* Cd1 O1 in P6_3/mmc, (0001) facet, 9.5 Å thick: HSE06 nearest-neighbor distance averaged over all atoms 2.227 Å, film thickness (nucleus to nucleus) 7.138 Å, min. internuclear distance 2.227 Å